Computed values

HSE06 predicts that a substitutional Nb dopant (Nb_C) in diamond (C) (-1 charge state with 2 unpaired e⁻) (remark: from a small supercell, whose images affect the defect strongly) has an on-site force constant of Nb (in any direction) of 39.9 eV/Å². HSE06 predicts that Nb substituting for Al (Nb_Al) in α-Al2O3 (q = +2) has an on-site force constant of Nb (softest direction) of 32.0 eV/Å², an on-site force constant of Nb (intermediate direction) of 40.3 eV/Å² and an on-site force constant of Nb (stiffest direction) of 40.3 eV/Å².